Crystal; Space group; System; experiment; Theory; Remark; Bulk modulus [GPa]
BaSnS₂; R3̄m; on the lattice of PbSnS2; -; DFT (PBEsol); -; 88
SbAlPAs; Pmm2; -; -; DFT (PBEsol); -; 55
gamma TiAl; -; -; TiAl (γ, P4/mmm): bulk modulus 110 GPa (298 K); DFT (PBE); -; 115
TiSiO₄; F4̄3m; -; -; DFT (PBE); -; 111
alpha-Ca; -; -; bulk modulus 17 GPa (fcc); DFT (PBE); -; 18
LiAg₃Cl₄; P4̄3m; -; -; GFN1-xTB (tight binding); -; 38
MgCd₂O₃; P3m1; -; -; DFT (PBE); -; 96
SbB₃O₆; C2; -; -; SevenNet-l3i5 (machine-learned potential); -; 49
LiPdO₆Cl; P312; -; -; DFT (PBE); -; 72
Na6BiAs; P4/mmm; -; -; DFT (PBE); -; 21
layered hexagonal AlN; P6₃/mmc; -; AlN (wurtzite, P63mc): bulk modulus 220 GPa; DFT (PBEsol); -; 215
In₂ScAlN₄; Cm; -; -; DFT (PBE); -; 140
TaW₂MoS₈; Pmm2; -; -; GFN1-xTB (tight binding); -; 61
GaBAs₂; P4̄m2; -; -; PET-OMAD-S (machine-learned potential); -; 92
ZnSiN2; R3m; -; -; DFT (PBEsol); -; 185
Al₄PAs₃; Amm2; -; -; DFT-LDA; -; 78
GaSb; -; -; bulk modulus 56 GPa (zincblende); r2SCAN meta-GGA; -; 52
LiAuTe; Cmcm; -; -; PET-OMat-S (machine-learned potential); doubtful; 40
Ga; Fm-3m; -; Ga (Cmce): bulk modulus 58.8 GPa; PET-MAD-S 1.6 (machine-learned potential); -; 47
Fe₈Co₅Ni₃; P2/m; -; -; MACE-MPA-0 (machine-learned potential); doubtful: it relaxed to a cell whose proportions differ from the given one's by over 8%; 190
PbSrSn₂O₆; Fm3̄m; -; -; PW91; -; 151
HgMnS2; Cm; -; -; MACE-MPA-0 (machine-learned potential); -; 47
rutile (TiO₂); -; -; bulk modulus 216 GPa (rutile, 298 K); DFT-LDA; -; 245
ZrO₂; P4₂/nmc; -; ZrO2 (phase not stated): bulk modulus 212 GPa; DFT (PBEsol); -; 189